With HSE06, we obtain for the (001) MoInO4 surface in P21/c (7.3 Å thick) a valence band maximum below the vacuum level of 6.66 eV. With HSEsol, we obtain for Ti2Co3Al2 in R3m an average DOS within approximately ±0.2 eV of the Fermi level of 0.473 states/eV per atom, a spin polarization ratio near the Fermi energy of 27.76 % and a highest spin magnetic moment among all atomic sites of 2.031 Bohr magnetons.